Computed values

When the reaction Cl(g) → Cl(surface) on Ag(100) slab, initially bare, with Cl surface coverage of 6.0 atoms per square nanometre (1.33 nm² surface cell) is calculated with RPBE//r2SCAN+rVV10 (remark: r2SCAN+rVV10 missed its lab check), the mean energy of reaction for building up this coverage from zero is -2.62 eV.
We ran HSE06//r2SCAN+rVV10 on the reaction HCl(g) → HCl(surface, split or whole) on reorganized amorphous SiO$_{2}$ surface with OH termination after HCl adsorption to a coverage of 2.8 nm⁻² (1.45 nm² surface cell) (remark: not checked against measurements; a rebuilt layer, which a real surface needn't reach; one patch of a glass that a learned potential made) and found that its mean energy of reaction for building up this coverage from zero is -0.38 eV and its average reaction energy from 1.4 per nm² to this coverage is -0.27 eV.
We ran r2SCAN+rVV10 on the reaction N(g) → N(surface) on Mo(110) slab, initially bare, with N surface coverage of 10.7 atoms per square nanometre (0.84 nm² surface cell) (remark: this method missed its lab check; a rebuilt layer, which a real surface needn't reach) and found that its mean energy of reaction for building up this coverage from zero is -6.42 eV.
When the reaction N(surface) + 3 HCl(g) → 3 Cl(surface) + NH3(g) on reconstructed clean β-Si$_{3}$N$_{4}$(0001) surface after replacement of 0.7 N atoms per nm² with 3 Cl each (1.50 nm² surface cell) is calculated with RPBE//r2SCAN+rVV10 (remark: not checked against measurements; a rebuilt layer, which a real surface needn't reach; its edge-sharing tetrahedra may be unusually reactive), the mean energy of reaction for building up this coverage from zero is -5.28 eV.
We ran r2SCAN+rVV10 on the reaction H(g) → H(surface) on Ru(0001) slab, initially bare, with H surface coverage of 11.9 atoms per square nanometre (0.76 nm² surface cell) (remark: this method missed its lab check) and found that its mean energy of reaction for building up this coverage from zero is -3.01 eV.
When the reaction NH3(g) → N(surface) + 3/2 H2(g) on RuAl(110) surface carrying 16.0 adsorbed nitrogen atoms per nm², with no adsorbates beforehand (1.00 nm² surface cell) is calculated with r2SCAN+rVV10 (remark: this method missed its lab check; a rebuilt layer, which a real surface needn't reach; r2SCAN+rVV10's magnetism here may be an artefact), the mean energy of reaction for building up this coverage from zero is 0.46 eV.
We ran r2SCAN+rVV10 on the reaction O(surface) + H2S(g) → S(surface) + H2O(g) on initially bare wurtzite ZnO(10$\bar{1}$0) in which 6.0 O per nm² have been substituted by S (1.34 nm² surface cell) (remark: not checked against measurements) and found that its mean energy of reaction for building up this coverage from zero is -0.96 eV and its average reaction energy from 4.5 per nm² to this coverage is -0.69 eV.
We ran RPBE//r2SCAN+rVV10 on the reaction HCl(g) → Cl(surface) + 1/2 H2(g) on Cu(110) slab, initially bare, with Cl surface coverage of 2.8 atoms per square nanometre (0.72 nm² surface cell) (remark: r2SCAN+rVV10 missed its lab check) and found that its mean energy of reaction for building up this coverage from zero is -0.93 eV.
When the reaction O(surface) + 2 HF(g) → 2 F(surface) + H2O(g) on initially bare bixbyite In2O3(111), after replacing 6.8 O per nm² by 2 F each (1.78 nm² cell) is calculated with HSE06//r2SCAN+rVV10 (remark: not checked against measurements; a rebuilt layer, which a real surface needn't reach), the mean energy of reaction for building up this coverage from zero is -1.37 eV and the average reaction energy from 5.1 per nm² to this coverage is -1.22 eV.
We ran rev-vdW-DF2//r2SCAN+rVV10 on the reaction O(surface) + 2 HF(g) → 2 F(surface) + H2O(g) on fluorinated (110) face of rutile-phase SnO$_{2}$ carrying 4.7 terminal and 4.7 bridging fluorine atoms per square nanometer, after exchange of 3.1 oxygen atoms per square nanometer for 2 F apiece (1.29 nm² surface cell) (remark: not checked against measurements; a rebuilt layer, which a real surface needn't reach; sensitive to the slab's thickness) and found that its mean energy of reaction for building up this coverage from zero is -0.27 eV and its average reaction energy from 2.3 per nm² to this coverage is -0.64 eV.
When the reaction HBr(g) → Br(surface) + 1/2 H2(g) on Al(110) slab, initially bare, with Br surface coverage of 1.1 atoms per square nanometre (0.90 nm² surface cell) is calculated with RPBE//r2SCAN+rVV10 (remark: r2SCAN+rVV10 missed its lab check), the mean energy of reaction for building up this coverage from zero is -1.32 eV.
When the reaction O(surface) + 2 HF(g) → 2 F(surface) + H2O(g) on initially bare monoclinic ZrO$_{2}$ ($\bar{1}$11) surface after exchanging 10.5 O nm⁻² for 2 F apiece (1.33 nm² surface cell) is calculated with rev-vdW-DF2//r2SCAN+rVV10 (remark: not checked against measurements; a rebuilt layer, which a real surface needn't reach), the mean energy of reaction for building up this coverage from zero is -1.46 eV and the average reaction energy from 6.8 per nm² to this coverage is -1.11 eV.